First-principles data

With DFT-r2SCAN, we obtain for cubic Ce4C3N (Pm-3m) a shear modulus of 55 GPa and a Young modulus of 144 GPa.

With DFT-r2SCAN, we obtain for full-Heusler Co2FeAl a shear modulus of 121 GPa and a Young modulus of 303 GPa.

With DFT-r2SCAN, we obtain for tetragonal LiCuI2 (I-42d) a shear modulus of 9 GPa and a Young modulus of 24 GPa.

With r2SCAN+rVV10, we obtain for rhombohedral CsAc3Sb2S2 (R-3m) a shear modulus of 24 GPa and a Young modulus of 60 GPa.

With DFT-r2SCAN, we obtain for monoclinic CsSc4S6 (C2/m) a shear modulus of 32 GPa and a Young modulus of 81 GPa.

Calculations on monoclinic YSb3Te6 (P21/m) with r2SCAN+rVV10 yield a shear modulus of 12 GPa and a Young modulus of 32 GPa.

With DFT-r2SCAN, we obtain for monoclinic MnPd15S16 (C2/m) a shear modulus of 31 GPa and a Young modulus of 86 GPa.

Calculations on orthorhombic ZrIrSi (Pnma) with DFT-r2SCAN yield a shear modulus of 120 GPa and a Young modulus of 304 GPa.

Calculations on α-MgSO4 with DFT-r2SCAN yield a shear modulus of 56 GPa and a Young modulus of 134 GPa.

With DFT-r2SCAN, we obtain for OsSi2 (Cmce) a shear modulus of 135 GPa and a Young modulus of 336 GPa.

Calculations on rhombohedral CaTh2N3F (R-3m) with r2SCAN+rVV10 yield a shear modulus of 57 GPa and a Young modulus of 151 GPa.

With DFT-r2SCAN, we obtain for orthorhombic BaSi (Cmcm) a shear modulus of 21 GPa and a Young modulus of 53 GPa.

Calculations on monoclinic MnAs2O4 (P21/c) with r2SCAN+U+rVV10 yield a shear modulus of 13 GPa and a Young modulus of 34 GPa.

Calculations on triclinic Sc7Hf12TiMo4N24 (P1) with DFT-r2SCAN yield a shear modulus of 164 GPa and a Young modulus of 407 GPa.

With DFT-r2SCAN, we obtain for Ti2BC (Pmma) a shear modulus of 170 GPa and a Young modulus of 406 GPa.

Calculations on Y11GeW12O48 (P1) with r2SCAN+U yield a shear modulus of 56 GPa and a Young modulus of 143 GPa.